Simulation summary

We ran PBE on Ba3 O9 Sn1 Ti2 (P4/mmm) (biaxially strained by +1% in the (100) plane) and found that its energy relative to the unstrained cell is 2.467 meV/atom and its mean in-plane stress, positive in tension is 2.832 GPa.
When ordered Hf0.5Ti0.5O2 (Pc) (biaxially strained by -1% in the (010) plane) is calculated with PBEsol, the energy relative to the unstrained cell is 3.123 meV/atom and the mean in-plane stress, positive in tension is -4.511 GPa.
We ran PBE on ordered Cd0.25Zn0.75S (P3m1) (biaxially strained by -0.75% in the (10-10) plane) and found that its energy relative to the unstrained cell is 0.871 meV/atom and its mean in-plane stress, positive in tension is -0.867 GPa.
We ran PBE on 4H-silicon carbide (biaxially strained by +2.4% in the (0001) plane) and found that its energy relative to the unstrained cell is 20.31 meV/atom and its mean in-plane stress, positive in tension is 12.58 GPa.
When tetragonal SrSnO3 (I4/mcm) (+0.75% uniaxial strain along [001]) is calculated with PBEsol, the energy relative to the unstrained cell is 0.493 meV/atom and the uniaxial stress, positive in tension is 1.742 GPa.
We ran PBE+D3(BJ) on B4 N3 P1 (R-3m) (shear strain of +3% between the [1-100] and [11-20] directions) and found that its energy relative to the unstrained cell is 5.706 meV/atom and its shear stress is 5.502 GPa.
We ran PET-MAD-S 1.6 (machine-learned potential) on Cu2 Ni1 O3 (P42/mmc) (uniaxial strain ε = +2.4% along [110]) and found that its energy relative to the unstrained cell is 0.941 meV/atom and its uniaxial stress, positive in tension is 1.203 GPa.
When TaWMo2Se8 (Pmm2) (+2% biaxial strain in the (010) plane) is calculated with PBE+D3(BJ), the energy relative to the unstrained cell is 10.28 meV/atom and the mean in-plane stress, positive in tension is 4.052 GPa.
We ran PET-MAD-S 1.6 (machine-learned potential) on a sheet of BiSbSe3 (-2% biaxial strain in its plane) and found that its energy relative to the unstrained cell is 5.613 meV/atom and its mean in-plane stress, positive in tension is -1.586 N/m.
We ran PBEsol on ordered Sc0.5In0.5N (P4/mmm) (+1% [001] uniaxial strain, lateral dimensions fixed) and found that its energy relative to the unstrained cell is 1.134 meV/atom and its uniaxial stress, positive in tension is 2.880 GPa.
We ran MACE-MPA-0 (machine-learned potential) on Ge3Si3N8 (R3) (+1% biaxial strain in the (0001) plane, other dimensions held) and found that its energy relative to the unstrained cell is 3.493 meV/atom and its mean in-plane stress, positive in tension is 5.067 GPa.
We ran MACE-MPA-0 (machine-learned potential) on BaSrTi2O6 (Imm2) (+3.6% biaxial strain in the (010) plane, other dimensions held) and found that its energy relative to the unstrained cell is 19.25 meV/atom and its mean in-plane stress, positive in tension is 5.621 GPa.
When θ-Al2O3 (C2/m) (-2% biaxial strain in the (001) plane) is calculated with PET-MAD-S 1.6 (machine-learned potential), the energy relative to the unstrained cell is 9.965 meV/atom and the mean in-plane stress, positive in tension is -8.684 GPa.
When ordered Si0.25Ge0.75 (P3m1) ((0001)-plane biaxial strain: +1.5%, cell clamped out of plane) is calculated with PBE, the energy relative to the unstrained cell is 5.447 meV/atom and the mean in-plane stress, positive in tension is 2.412 GPa.
When ordered Sn0.2Si0.8C (I-4m2) (shear strain of +5.4% between the [100] and [001] directions) is calculated with r2SCAN, the energy relative to the unstrained cell is 21.26 meV/atom and the shear stress is 11.11 GPa.
When TaWCo6 (P-6m2) (+0.75% biaxial strain in the (0001) plane) is calculated with EAM (force field), the energy relative to the unstrained cell is 1.675 meV/atom and the mean in-plane stress, positive in tension is 2.865 GPa.